| Crystal | System | Method | Cl 3p weight in the hole orbital created by vertical ionization [%] | √⟨r²⟩ of the orbital emptied upon vertical ionization [Å] |
|---|---|---|---|---|
| gaseous MoCl5(hmds) | name: (bis(trimethylsilyl)amido)pentachloromolybdenum | ωB97M-V//ωB97X-D3(BJ) | 99 | 2.3 |